## wurtzite gallium mononitride, interstitial W, charge +3, spin 1/2, about Cs symmetry, nucleus: Ga with 3 N at 1.94 to 1.95 Å, 1 W at 2.40 Å and 5 Ga at 2.48 to 2.56 Å, part of the defect, 2.4 Å from the atom with the most spin
PBEsol on HSE06 geometries results
nuclear quadrupole coupling constant (NQCC) of gallium-69: -36.1 MHz
integrated spin magnetization in the atom's Voronoi volume: -0.010 electrons

## beta-Ga2O3 (C2/m), C on O's site next to interstitial H, charge 0, spin 1/2, on the O site with 3 Ga at a mean 1.91 Å, about Cs symmetry, nucleus: Ga with 4 O at 1.83 to 1.87 Å, 3.51 Å from the atom with the most spin, mean of 2 alike
HSE06 hybrid DFT results
remark: this charge is never the stable one; the sign means little, as η is near 1
nuclear quadrupole coupling constant (NQCC) of gallium-69: 13.6 MHz
quadrupole asymmetry parameter: 0.97

## InGaZnO4 (P2/m), Si on Ga's site next to interstitial F, Ga and Zn ordered in rows, charge +1, spin 1/2, about C1 symmetry, nucleus: Ga with 5 O at 1.87 to 2.13 Å, 3.58 Å from the atom with the most spin
PBEsol on HSE06 geometries results
remark: a lower, rearranged state exists
nuclear quadrupole coupling constant (NQCC) of gallium-69: 5.56 MHz
integrated spin magnetization in the atom's Voronoi volume: 0.003 electrons